Simulation summary

DFT (r2SCAN) gives N on O's site next to Ti on In's site in bixbyite In2O3 (Ia-3) (charge 0, on the In site with 6 O at 2.13 to 2.23 Å) an In Bader charge (one atom, 3.9 Å from the defect center) of 1.93 e and an O Bader charge (one atom, 4.8 Å from the defect center) of -1.28 e. r2SCAN on r2SCAN+rVV10 geometries gives a surface In atom (bonded to 2 As, and to F and Cl of the adsorbate; 0.7 Å below the adsorbate-free surface's top heavy atom) beside reacted ClF3 (split into Cl (on As and In), F (on Ga), F (on In) and F (on Ga and In)) on bare In0.5Ga0.5As(110) (coverage 0.69 per nm²) (remark: the alloy is an ordered stand-in; other products may be lower) a net Bader charge of the indium atom in the ground state of 1.09 e and a Bader charge on core-ionised In, counting the hole's positive charge of 1.26 e. DFT (r2SCAN) predicts that the In_W defect in WC (P-6m2) has a QTAIM atomic charge q(In) of 1.12 e, an atomic magnetic moment of indium of 0 μB, a defect relaxation volume of 5.0 Å3, a nearest In–C separation of 2.35 angstrom and a nearest In–W separation of 2.82 angstrom. DFT (r2SCAN) gives In migration by the vacancy mechanism in MoC (P-6m2) (on Mo's site, paired with a vacancy of Mo) a Bader charge on In in the most stable configuration of 0.74 e, a magnetic moment of In in the lowest-energy state of 0 μB, a relaxation volume in the lowest-energy state of 0.1 Å3, a closest In-C contact in the lowest-energy structure of 2.34 angstrom and a closest In-Mo contact in the lowest-energy structure of 2.75 angstrom. DFT (r2SCAN) predicts that the F_N–In_Ga complex in wurtzite GaN (P63mc) (charge +2, atom: In with 3 N at 2.06 to 2.07 Å and 1 F at 2.27 Å, part of the defect) has a net Bader charge on In in the ground state of 1.57 e.